DFT results

According to r2SCAN with semicore states, an In atom (bonded to 6 O at 2.07 to 2.38 Å) in non-crystalline InGaZnO₄ (undefected host, quenched structure no. 8) (remark: such values missed their lab check, which had only other elements; a learned potential made the glass) has a quadrupole coupling C_Q of ¹¹⁵In of -259 MHz.